First-principles data

## Nb4InGaC2 (P-6m2), -2.4% biaxial strain in the (0001) plane, other dimensions held
optB88-vdW results
electronic DOS in a window of about ±0.2 eV centered on the Fermi energy: 0.439 states/eV per atom

## Sn2Cd3SeTe4 (Cm)
evGW0@r2SCAN results
calculated electronic band gap: 1.3 eV

## HgCd3Zn4Te8 (R3m), sheared by +1.2% between the [0001] and [1-100] axes
PBEsol results
orientationally averaged effective hole mass (harmonic average): 0.121 m_0
strain energy E_s: 0.233 meV atom⁻¹
shear stress σ_s: 0.194 GPa

## Y5ScNi2Zn4 (C2/m), +1% biaxial strain parallel to (001)
r2SCAN results
electronic DOS in a window of about ±0.4 eV centered on the Fermi energy: 0.643 states/eV per atom
strain energy E_s: 1.633 meV atom⁻¹
average in-plane normal stress (+ tensile, − compressive): 1.336 GPa

## MgSc2SnO6 (P-6m2)
HSE06 results
calculated electronic band gap: 2.7 eV

## Mg2LaAu2Ga2 (R-3m)
SCAN+rVV10 results
electronic DOS in a window of about ±0.2 eV centered on the Fermi energy: 0.633 states/eV per atom

## LaZrPd2Ge2 (P-3m1)
MACE-MPA-0 (machine-learned potential) results
lowest Γ-point phonon frequency excluding acoustic modes (imaginary reported as negative): 49.77 cm⁻¹

## TaRu7 (Fm-3m)
r2SCAN results
electronic DOS in a window of about ±0.2 eV centered on the Fermi energy: 0.899 states/eV per atom